Simulation summary

[r2SCAN meta-GGA] IrMo3Ta4 in Pmmm: bulk modulus = 255 GPa
[PET-OMat-S (machine-learned potential)] ZnCu4Ni4 in I4/mmm: bulk modulus = 165 GPa
[SevenNet-0 (machine-learned potential)] Zn5MnZrHf5 in Imm2: bulk modulus = 115 GPa
[MACE-MPA-0 (machine-learned potential)] ordered Mg0.4Cd0.4Hg0.2S in Cm: bulk modulus = 52 GPa
[r2SCAN meta-GGA] PdRuAs in F-43m: bulk modulus = 192 GPa
[PET-MAD-S 1.6 (machine-learned potential)] Mo5NbCN5 in Pm: bulk modulus = 253 GPa
[PET-OMat-S (machine-learned potential)] SrMgAg2Ga2 in P-3m1: bulk modulus = 47 GPa
[PET-OMat-S (machine-learned potential)] Al3Cu2CoZrScLi in Pm: bulk modulus = 93 GPa